Calculated properties

| Formula | Method | Remark | E_seg relative to the most stable bulk Mo site (negative = bound) [eV] |
|---|---|---|---|
| F diffusion along the Σ3 (110) twist grain boundary in bcc Mo | RPBE | the same calculation in r2SCAN missed its lab check | -0.69 |